triclinic HfTa5O23P4F3 (space group P-1) | r2SCAN+rVV10 | volume: 14 Å³/atom
rhombohedral Ba6O (space group R-3) | r2SCAN+rVV10 | net moment: 0.1 μB/atom